DFT-r2SCAN run on Ta2IrPd6 (C2/m) finished: interband contribution to ε_2 at 0.5 eV = 86, interband contribution to ε_2 at 0.75 eV = 53, interband contribution to ε_2 at 1 eV = 40, interband contribution to ε_2 at 1.25 eV = 38, interband contribution to ε_2 at 1.5 eV = 33, interband contribution to ε_2 at 2 eV = 26
DFT-r2SCAN run on PdIrCa2N (P4/mmm, tetragonal) finished: interband contribution to ε_2 at 3 eV = 5.3, interband contribution to ε_2 at 5 eV = 3.5
r2SCAN+rVV10 run on BiAu2BaSb (P2_1/m, monoclinic) finished: interband contribution to ε_2 at 3 eV = 15, interband contribution to ε_2 at 5 eV = 6.7
DFT-r2SCAN run on V2Mo3 (R-3m) finished: interband contribution to ε_2 at 3 eV = 22, interband contribution to ε_2 at 5 eV = 16